Computed values

Formula, Symmetry, Functional, Result
FePd2Pt5, I4/mmm, DFT (r2SCAN), minimum Fe–Pt interatomic distance 2.71 Å; shortest Pt–Pt bond length 2.71 Å; shortest Pd–Pd bond length 2.76 Å
PtCu6Au3, P21/m, DFT (r2SCAN), shortest Cu–Cu bond length 2.57 Å; minimum Cu–Au interatomic distance 2.58 Å; minimum Pt–Cu interatomic distance 2.58 Å
Mg3Ir5Si2, P4/mbm, DFT (r2SCAN), minimum Ir–Si interatomic distance 2.32 Å; minimum Mg–Ir interatomic distance 2.65 Å; minimum Mg–Si interatomic distance 2.70 Å
Mn23Ho6, Fm-3m, DFT (r2SCAN), shortest Mn–Mn bond length 2.60 Å; minimum Ho–Mn interatomic distance 3.10 Å
Pd6FeTe, P4/mmm, DFT (r2SCAN), minimum Fe–Pd interatomic distance 2.71 Å; shortest Pd–Pd bond length 2.71 Å; minimum Pd–Te interatomic distance 2.80 Å
TiFeMgO4, P4_1, r2SCAN+U, minimum Ti–O interatomic distance 1.88 Å; minimum Mg–O interatomic distance 1.97 Å; minimum Fe–O interatomic distance 2.03 Å
KTaF6, P42/mcm, DFT (r2SCAN), minimum Ta–F interatomic distance 1.90 Å; minimum K–F interatomic distance 2.60 Å
Pd6GeBi2, Immm, DFT (r2SCAN), minimum Pd–Ge interatomic distance 2.46 Å; minimum Pd–Bi interatomic distance 2.75 Å
IrTlH2Cl8, P-1, r2SCAN+rVV10, minimum H–Cl interatomic distance 1.46 Å; minimum Ir–Cl interatomic distance 2.33 Å; minimum Tl–Cl interatomic distance 2.60 Å
Y2PdAl, P4/mmm, DFT (r2SCAN), minimum Y–Al interatomic distance 3.09 Å; minimum Y–Pd interatomic distance 3.09 Å
ScCuSrTeSe2, Cmcm, r2SCAN+rVV10, minimum Cu–Se interatomic distance 2.42 Å; minimum Cu–Te interatomic distance 2.58 Å; minimum Sc–Se interatomic distance 2.76 Å; minimum Sr–Se interatomic distance 3.14 Å
Ga6Ni6Zr, Immm, DFT (r2SCAN), minimum Ni–Ga interatomic distance 2.44 Å; shortest Ni–Ni bond length 2.46 Å; minimum Zr–Ga interatomic distance 2.74 Å
Mo2DySbO9, C2/c, DFT (r2SCAN), minimum Mo–O interatomic distance 1.73 Å; minimum Sb–O interatomic distance 1.99 Å; minimum Dy–O interatomic distance 2.30 Å
C10H16N6NiO6, P21/c, r2SCAN+rVV10, minimum O–H interatomic distance 0.99 Å; minimum N–H interatomic distance 1.02 Å; minimum C–H interatomic distance 1.08 Å; minimum C–N interatomic distance 1.16 Å; minimum O–N interatomic distance 1.27 Å; minimum C–O interatomic distance 1.32 Å
SrTl2Te2, R-3m, r2SCAN+rVV10, minimum Tl–Te interatomic distance 3.22 Å; minimum Sr–Te interatomic distance 3.33 Å
Mn4La11Ge6, C2/m, DFT (r2SCAN), minimum Mn–Ge interatomic distance 2.61 Å; shortest Mn–Mn bond length 2.61 Å; minimum La–Mn interatomic distance 3.08 Å; minimum La–Ge interatomic distance 3.15 Å
InFeCu2Se4, I-42m, DFT (r2SCAN), minimum Cu–Se interatomic distance 2.41 Å; minimum Fe–Se interatomic distance 2.41 Å; minimum In–Se interatomic distance 2.61 Å
GaTi2Zr, P4/mmm, DFT (r2SCAN), shortest Ti–Ti bond length 2.92 Å; minimum Zr–Ga interatomic distance 2.92 Å
Au3Ge2Sb2, C2/m, DFT (r2SCAN), minimum Au–Ge interatomic distance 2.50 Å; shortest Ge–Ge bond length 2.50 Å; minimum Au–Sb interatomic distance 2.79 Å
CrMnMgS4, C2/c, DFT (r2SCAN), minimum Mn–S interatomic distance 2.35 Å; minimum Cr–S interatomic distance 2.41 Å; minimum Mg–S interatomic distance 2.41 Å
Rh6B3As, P2_1/m, DFT (r2SCAN), minimum Rh–B interatomic distance 2.08 Å; minimum Rh–As interatomic distance 2.43 Å
CdI2, P3m1, r2SCAN+rVV10, minimum Cd–I interatomic distance 2.99 Å
Au5AgNb4, P4/mmm, DFT (r2SCAN), shortest Ag–Ag bond length 2.89 Å; shortest Au–Au bond length 2.89 Å; minimum Nb–Au interatomic distance 2.89 Å; shortest Nb–Nb bond length 2.89 Å
C7H7NO2, P21, r2SCAN+rVV10, minimum H–O interatomic distance 1.04 Å; minimum C–H interatomic distance 1.08 Å; minimum C–O interatomic distance 1.22 Å; minimum C–N interatomic distance 1.33 Å; shortest C–C bond length 1.38 Å
ZnSc4N2S, P-6m2, DFT (r2SCAN), minimum Sc–N interatomic distance 2.23 Å; minimum Sc–S interatomic distance 2.60 Å; minimum Zn–Sc interatomic distance 2.92 Å
Sr2RuGaN, P4/mmm, DFT (r2SCAN), minimum Ru–N interatomic distance 1.90 Å; minimum Sr–N interatomic distance 2.69 Å; minimum Sr–Ga interatomic distance 3.29 Å
Ca4PCl5, C2/m, r2SCAN+rVV10, minimum Ca–Cl interatomic distance 2.72 Å; minimum Ca–P interatomic distance 2.80 Å
HfSrLi2F8, I-4, DFT (r2SCAN), minimum Li–F interatomic distance 1.90 Å; minimum Hf–F interatomic distance 2.07 Å; minimum Sr–F interatomic distance 2.42 Å
ZrHfGe2As2, P4mm, DFT (r2SCAN), shortest Ge–Ge bond length 2.60 Å; minimum Hf–As interatomic distance 2.75 Å; minimum Zr–As interatomic distance 2.77 Å
AuPt2Pd5, C2/m, DFT (r2SCAN), minimum Pd–Pt interatomic distance 2.70 Å; shortest Pd–Pd bond length 2.72 Å; minimum Pd–Au interatomic distance 2.74 Å
La3CuAl3, C2/m, DFT (r2SCAN), minimum Cu–Al interatomic distance 2.52 Å; shortest Al–Al bond length 2.60 Å; minimum La–Al interatomic distance 3.15 Å; minimum La–Cu interatomic distance 3.19 Å
YScCTe, P63mc, DFT (r2SCAN), minimum Sc–C interatomic distance 2.46 Å; minimum Y–C interatomic distance 2.52 Å; minimum Sc–Te interatomic distance 2.95 Å